Computed values

- NaMg2AlB4 (space group P63/mmc): r²SCAN E_f -0.1 eV atom⁻¹
- NaCa3GaAs2Te2 (space group No. 14): r2SCAN+rVV10 net spin moment 0.0 μ_B/atom